Pt2Si3 [P-3m1] was studied in SevenNet-l3i5 (machine-learned potential), where its V/N equals 15.9 Å³/atom.
NiSeTe [P3m1] (-1% uniaxial deformation along [0001]) was studied in DFT (PBEsol), where its calculated band gap equals 0.00 eV.
Within revPBE, GeNi2Pt2Si3 [Pm] (under biaxial strain of -1.6% in the (001) plane) is found to have a density of states within about 0.2 eV of the Fermi energy of 0.362 states/eV per atom.
rock-salt YSe [Fm-3m] was studied in DFT (PBEsol), where its density of states within about 0.2 eV of the Fermi energy equals 0.492 states/eV per atom, its average vF equals 8.540 10⁵ m/s, its modulus of rigidity (Hill average) equals 35.01 GPa, its VRH-averaged elastic modulus E equals 92.76 GPa, its C11 equals 220.4 GPa and its C12 equals 22.14 GPa.
Within DFT (LDA), B2 CuTi [Pm-3m] is found to have a magnetization M of 0.28 μB/atom.
Within SCAN, BaAl2TiO6 [P4/mmm] is found to have a hole eff. mass (directional harmonic avg.) of 1.879 m_e.
Ca2BiTaO6 [P4/mmm] was studied in DFT (PBE), where its crystal density equals 6.175 g/cm^3, its ⟨dNN⟩ equals 2.229 angstrom, its cell parameter a equals 4.241 angstrom, its unit cell dimension c equals 8.465 angstrom and its average Ca-site bond length (12 nearest neighbors) equals 3.000 angstrom.
An isolated sheet of BrLi was studied in hybrid DFT (HSE06), where its calculated minimum vertical band gap equals 6.638 eV.